Computed values

Task: estimate the PBEsol on rescaled r²SCAN geometries result for H trapped at a vacancy of Si in CoSi [P213] (remark: not checked against measurements).
Answer: log10 of the vacancies per host atom needed to trap half of the H (100 °C) -18.7, log10 of the vacancies per host atom needed to trap half of the H (400 °C) -10.5 and log10 of the vacancies per host atom needed to trap half of the H (800 °C) -6.7